ordered Zr₀.₅Ti₀.₅S₂ (010) surface (P2₁/m, No. 11), 7.5 Å film | PBE | mean nearest-neighbor separation 2.336 angstrom | z_max − z_min of the slab's atomic positions 7.237 angstrom | shortest nearest-neighbor distance 2.225 angstrom
Si₂CGe (112̄0) surface (R3m, No. 160), 10.0 Å film | PBEsol | mean nearest-neighbor separation 2.020 angstrom | z_max − z_min of the slab's atomic positions 10.21 angstrom | shortest nearest-neighbor distance 1.833 angstrom
ordered MgSn₀.₅Si₀.₅N₂ (100) surface (I4̄, No. 82), 4.7 Å film | PBE | mean nearest-neighbor separation 1.904 angstrom | z_max − z_min of the slab's atomic positions 2.543 angstrom | shortest nearest-neighbor distance 1.751 angstrom
B-Ta₂O₅ (001) surface (C2/c, No. 15), 8.1 Å film | r2SCAN | mean nearest-neighbor separation 1.845 angstrom | z_max − z_min of the slab's atomic positions 9.151 angstrom | shortest nearest-neighbor distance 1.737 angstrom
SnCu, slab cut parallel to the (101̄0) plane, about 11 Å thick, with Al for the outermost Sn | LDA | mean nearest-neighbor separation 2.497 angstrom | height difference Δz between the highest and lowest atoms 7.999 angstrom | shortest interatomic distance between a substituted site and the remainder of the film 2.429 angstrom
wurtzite GaSb (P63mc), (10-10) surface, 7.5 Å film | PBEsol | mean nearest-neighbor separation 2.613 angstrom | z_max − z_min of the slab's atomic positions 5.584 angstrom | shortest nearest-neighbor distance 2.580 angstrom
VSnS₂Se₂ (Pm, No. 6), 2D form, 2 layers | PBE+D3(BJ) | mean nearest-neighbor separation 2.446 angstrom | height difference Δz between the highest and lowest atoms 8.761 angstrom | mean interlayer distance 5.722 angstrom
La₂OS₂ (010) surface (Pnma, No. 62), 8.2 Å film | PBE | mean nearest-neighbor separation 2.503 angstrom | z_max − z_min of the slab's atomic positions 6.421 angstrom | shortest nearest-neighbor distance 2.193 angstrom